Calculated properties

the reaction SiH3N(CH3)2* → SiH2N(CH3)2* + H* on Si-terminated CoSi2(111) precovered with 3.4 acac per nm², 1.49 nm² cell, acac: acetylacetonate by harmonic transition-state theory on rev-vdW-DF2 (remark: this method missed its lab check on clean surfaces' barriers; the layer has a lower arrangement that the search missed; the surface itself rearranges; counts from the reactant's rearranged layer; the top may be too high, as its layer is in a higher form than the reactant's; may be too fast, as any rise to the separated fragments isn't counted) -> log10 of the unblocked reaction probability per gas-surface encounter at 300 °C (no blocking by the layer) -14.3
a-Ga-Zn-O (cation ratio Ga:Zn = 1:1), O atom (bonded to 2 Ga and 1 Zn at 1.82 to 2.00 Å), defect-free, melt-quenched sample 7 by r²SCAN with semicore states (remark: such values missed their lab check; a learned potential made the glass; the sign means little, as η is near 1) -> C_Q(¹⁷O) -4.40 MHz
InP (F-43m, no. 216), P recoil, [0.75 0.4 1] knock-on in a 144-atom cell at 0 K, 4-fold coordinated by In, launched 54° from the vector to a bonded neighbour, initial line of flight passing 1.4 Å from the P atom 3.9 Å ahead by r²SCAN molecular dynamics (remark: may be off, as a trajectory didn't conserve energy well) -> peak displacement of the struck atom (10.9 eV recoil) 5.47 Å
gaseous GeCl3, name: trichlorogermyl radical by G0W0@ωB97X-D3(BJ)//ωB97X-D3(BJ) (remark: not checked against measurements) -> binding energy of occupied level 7, counted from the highest, with levels of like energy grouped 13.6 eV, binding energy of occupied level 8, counted from the highest, with levels of like energy grouped 14.2 eV, binding energy of occupied level 9, counted from the highest, with levels of like energy grouped 14.6 eV, binding energy of occupied level 10, counted from the highest, with levels of like energy grouped 17.7 eV, binding energy of occupied level 11, counted from the highest, with levels of like energy grouped 18.2 eV, binding energy of occupied level 12, counted from the highest, with levels of like energy grouped 25.4 eV